Calculated properties

Task: estimate the phonons alone in PBEsol, at 300 K result for Cu1 Zr2 [I4/mcm].
Answer: electron MFP at 300 K 1.2 nm